Simulation summary

Calculations on Ba$_{3}$SbF$_{4}$ in P4/mmm with HSE06 under pressure (with r²SCAN+rVV10's cells and pressures) yield a volume deformation potential a$_{V}$ of the smallest direct HSE06 gap of -1.31 eV.